reaction of [Cr(H2O)6]³⁺ with C2H7NO in water to yield [Cr(C2H7NO)(H2O)5]³⁺ and H2O, ligand, in any protonation state: ethanolamine | PBE0-D3(BJ)/SMD//B3LYP-D4 with 12 explicit outer waters (remark: the same calculation in ωB97M-V/SMD missed its lab check; the method's mean absolute error on like measurements is 2.2 log units) | binding constant expressed as log10 K at 25 °C 2.3
aqueous complexation of [Ca(H2O)9]²⁺ by NH3 yielding [Ca(NH3)(H2O)7]²⁺ + 2 H2O | ωB97M-V/SMD//B3LYP-D4 with no outer waters (remark: this method missed its lab check; the method's mean absolute error on like measurements is 8.1 log units) | binding constant expressed as log10 K at 25 °C 4.1 | ΔrG° at 25 °C -23.3 kJ/mol
aqueous equilibrium [Ce(H2O)9]⁴⁺ + C2H6O7P2²⁻ ⇌ [Ce(C2H6O7P2)(H2O)7]²⁺ + 2 H2O, ligand, in any protonation state: 1-hydroxyethane-1,1-diphosphonate | r²SCAN-D4/SMD//B3LYP-D4 with no outer waters (remark: the same calculation in ωB97M-V/SMD missed its lab check; the method's mean absolute error on like measurements is 8.8 log units) | binding constant expressed as log10 K at 25 °C 29.2
the aqueous equilibrium [Ru(H2O)6]³⁺ + C2H2O2S²⁻ ⇌ [Ru(C2H2O2S)(H2O)4]⁺ + 2 H2O, ligand, in any protonation state: thioglycolate | LC-ωPBE-D3(BJ)/SMD//B3LYP-D4 with no outer waters (remark: the same calculation in ωB97M-V/SMD missed its lab check; the method's mean absolute error on like measurements is 8.8 log units) | binding constant expressed as log10 K at 25 °C 49.2
binding of F⁻ to [ZrF5(H2O)]⁻ in water to give [ZrF6]²⁻ and H2O | PBE0-D3(BJ)/SMD//B3LYP-D4 with 12 explicit outer waters (remark: the same calculation in ωB97M-V/SMD missed its lab check; the method's mean absolute error on like measurements is 2.2 log units) | binding constant expressed as log10 K at 25 °C 3.5
[Ru(H2O)6]³⁺(aq) + C3H5O3⁻(aq) ⇌ [Ru(C3H5O3)(H2O)4]²⁺(aq) + 2 H2O, ligand, in any protonation state: L-lactate | r²SCAN-D4/SMD//B3LYP-D4 with 12 explicit outer waters (remark: the same calculation in ωB97M-V/SMD missed its lab check; the method's mean absolute error on like measurements is 1.9 log units; a structure keeps a stray imaginary mode) | binding constant expressed as log10 K at 25 °C 6.9
the aqueous equilibrium [Ni(H2O)6]²⁺ + C4H4O5²⁻ ⇌ [Ni(C4H4O5)(H2O)5] + H2O, ligand, in any protonation state: L-malate | ωB97M-V/SMD//B3LYP-D4 with 12 explicit outer waters (remark: this method missed its lab check; the method's mean absolute error on like measurements is 1.8 log units) | binding constant expressed as log10 K at 25 °C 8.3 | ΔrG° at 25 °C -47.1 kJ/mol
aqueous equilibrium [LaF5]²⁻ + F⁻ ⇌ [LaF6]³⁻ | PBE0-D3(BJ)/SMD//B3LYP-D4 with no outer waters (remark: the same calculation in ωB97M-V/SMD missed its lab check; the method's mean absolute error on like measurements is 8.8 log units) | binding constant expressed as log10 K at 25 °C 4.0
H2O/F⁻ ligand exchange in water ([YF5(H2O)]²⁻ → [YF6]³⁻) | ωB97M-V/SMD//B3LYP-D4 with 12 explicit outer waters (remark: this method missed its lab check; the method's mean absolute error on like measurements is 1.8 log units) | binding constant expressed as log10 K at 25 °C 1.0 | ΔrG° at 25 °C -5.5 kJ/mol
YF2(H2O)6+ + F- = YF3(H2O)4 + 2 H2O (aqueous) | r²SCAN-D4/SMD//B3LYP-D4 with 12 explicit outer waters (remark: the same calculation in ωB97M-V/SMD missed its lab check; the method's mean absolute error on like measurements is 1.9 log units) | binding constant expressed as log10 K at 25 °C 2.1
ligand exchange in water ([Co(C2H3O2)(H2O)5]⁺ + C2H3O2⁻ ⇄ [Co(C2H3O2)2(H2O)4] + H2O), ligand, in any protonation state: acetate | r²SCAN-D4/SMD//B3LYP-D4 with no outer waters (remark: the same calculation in ωB97M-V/SMD missed its lab check; the method's mean absolute error on like measurements is 8.8 log units) | binding constant expressed as log10 K at 25 °C 5.9
[Au(H2O)4]3+ + C2H8N2 = [Au(C2H8N2)(H2O)2]3+ + 2 H2O (aqueous), ligand, in any protonation state: ethylenediamine | r²SCAN-D4/SMD//B3LYP-D4 with 12 explicit outer waters (remark: the same calculation in ωB97M-V/SMD missed its lab check; the method's mean absolute error on like measurements is 1.9 log units; a structure keeps a stray imaginary mode) | binding constant expressed as log10 K at 25 °C 28.1
reaction of [Ga(NH2OH)(H2O)5]³⁺ with NH2OH in water to yield [Ga(NH2OH)2(H2O)4]³⁺ and H2O, ligand, in any protonation state: hydroxylamine | PBE0-D3(BJ)/SMD//B3LYP-D4 with no outer waters (remark: the same calculation in ωB97M-V/SMD missed its lab check; the method's mean absolute error on like measurements is 8.8 log units) | binding constant expressed as log10 K at 25 °C 5.8
reaction [Al(H2O)6]³⁺ + C7H3NO4²⁻ ⇌ [Al(C7H3NO4)(H2O)3]⁺ + 3 H2O in aqueous solution, ligand, in any protonation state: dipicolinate | ωB97M-V/SMD//B3LYP-D4 with 12 explicit outer waters plus a DLPNO-CCSD(T) correction found without them (remark: the same calculation in ωB97M-V/SMD missed its lab check; the method's mean absolute error on like measurements is 2.3 log units; a structure keeps a stray imaginary mode) | binding constant expressed as log10 K at 25 °C 12.6
the aqueous equilibrium [Cu(H2O)4]⁺ + CH3S⁻ ⇌ [Cu(CH3S)(H2O)2] + 2 H2O, ligand, in any protonation state: methanethiolate | PBE0-D3(BJ)/SMD//B3LYP-D4 with 12 explicit outer waters (remark: the same calculation in ωB97M-V/SMD missed its lab check; the method's mean absolute error on like measurements is 2.2 log units; a structure keeps a stray imaginary mode) | binding constant expressed as log10 K at 25 °C 11.5
[Pd(NH3)(H2O)3]²⁺(aq) + NH3(aq) ⇌ [Pd(NH3)2(H2O)2]²⁺(aq) + H2O | r²SCAN-D4/SMD//B3LYP-D4 with no outer waters (remark: the same calculation in ωB97M-V/SMD missed its lab check; the method's mean absolute error on like measurements is 8.8 log units) | binding constant expressed as log10 K at 25 °C 13.9